Simulation summary

Crystal; Space group; Functional; Result
LiSr4Tm3Se8; R-3m, #166; r2SCAN+rVV10; V/N 25.7 Å^3/atom
NaLi2LaAs2; P-3m1, #164; r2SCAN shifted to the HSE06 gap; "ordinary refractive index at 589 nm 4.03; refractive index n_c at 589 nm 3.78"
RbAg2BiCl6; R3, #146; r2SCAN+rVV10 shifted to the HSE06 gap; "ordinary refractive index at 589 nm 1.99; refractive index n_c at 589 nm 1.97"
Fe7Sb10O18Cl8; P-1, #2; r2SCAN+U+rVV10; electron effective mass 1.90 m_0